First-principles data

MnC6O2N6H8 (C2/m) by HSE06 → calculated Eg 5.13 eV
francium americium fluoride (FrAmF6) (R-3) by HSE06 → calculated Eg 3.84 eV
lead tetraborate (Pmn2_1) by HSE06 → calculated Eg 5.63 eV
RbBiSeS (R3m) by HSE06 → calculated Eg 1.86 eV
manganese palladium arsenide (MnPdAs) (P2_1/m) by r2SCAN → calculated Eg 0.00 eV
lanthanum palladium gallium germanide (La2Pd4GaGe3) (P-4m2) by r2SCAN → calculated Eg 0.00 eV
C16H12N2O5Pb (C2/c) by r2SCAN+rVV10 → calculated Eg 2.19 eV
Mg3Zn5Ga6 intermetallic (Pmmn) by r2SCAN → calculated Eg 0.00 eV
manganese gold antimonide (MnAuSb2) (Pm) by r2SCAN → calculated Eg 0.00 eV
Ba3ScP3 (P21/c) by HSE06 → calculated Eg 1.99 eV
BaGa2SiSe6 (P1) by HSE06 → calculated Eg 3.04 eV; vs lab value: BaGa2SiSe6 (trigonal, R3): band gap = 2.88 eV
gallium hafnium tantalum nitride (GaHfTa2N2) (P6_3/mmc) by r2SCAN → calculated Eg 0.00 eV
lanthanum copper oxide (La2Cu2O5) (P4_2/m) by HSE06 → calculated Eg 3.11 eV
rubidium uranium ruthenium oxide (Rb2U3RuO12) (R-3m) by HSE06 → calculated Eg 1.91 eV
rubidium cerium neptunium sulfide (Rb3CeNp3S8) (R-3m) by HSE06 → calculated Eg 0.00 eV
MnGe2F6 (C2/c) by HSE06 → calculated Eg 5.13 eV
europium thulium copper sulfide (EuTmCuS3) (Cmcm) by HSE06 (remark: 4f levels left out) → calculated Eg 1.50 eV
C8H16Br4S2Te (P21/c) by HSE06 → calculated Eg 2.62 eV
Ag8Sb5As3S16 (P1) by HSE06 → calculated Eg 1.85 eV
barium tin telluride (BaSnTe3) (C2/m) by HSE06 → calculated Eg 1.04 eV
potassium uranium zirconium sulfide (K2UZrS4) (P2/m) by HSE06 → calculated Eg 0.00 eV
sodium aluminum antimonide (Na2Al2Sb3) (P2_1/c) by HSE06 → calculated Eg 1.22 eV
Tb3CuSiSe7 (P63) by r2SCAN (remark: 4f levels left out) → calculated Eg 1.82 eV
C9H6S2 (P-1) by r2SCAN+rVV10 → calculated Eg 1.83 eV
manganese titanium telluride (MnTiTe3) (R-3) by HSE06 → calculated Eg 0.18 eV
magnesium vanadium oxide (MgV4O8) (Cm) by HSE06 → calculated Eg 1.20 eV
HoZnAsO (P4/nmm) by HSE06 (remark: 4f levels left out) → calculated Eg 1.75 eV
CrBrCl (Cm) by HSE06 → calculated Eg 3.16 eV
gold indium tin antimonide (Au4In3Sn2Sb) (P3m1) by HSE06 → calculated Eg 0.00 eV
SrIn2Se2S2 (Cccm) by HSE06 → calculated Eg 2.92 eV
barium copper phosphide (BaCuP) (P2_13) by r2SCAN → calculated Eg 1.04 eV
Cu2CdSiSeS3 (Cm) by HSE06 → calculated Eg 2.09 eV